Calculated properties

Calculations on the reaction O-H* + O-ZnCl* → (O)2Zn* + HCl (later ligand exchange; following O-H* + ZnCl2 → O-ZnCl* + HCl; the grafted Zn is bonded to one O and one OH of the surface) on amorphous SiO2 with 4.1 OH per nm² (1.45 nm² cell) with transition-state theory on rev-vdW-DF2//r2SCAN+rVV10 (remark: r2SCAN+rVV10 missed its lab check on barriers; a lower path may exist; may be largely strain; one patch of a glass that a learned potential made; the products lie above the transition state; the saddle may be that of another motion) yield a log10(k/s⁻¹) at 100 °C of -6.5, a log10(k/s⁻¹) at 200 °C of -2.3, a log10(k/s⁻¹) at 300 °C of 0.5 and a log10(k/s⁻¹) at 400 °C of 2.4.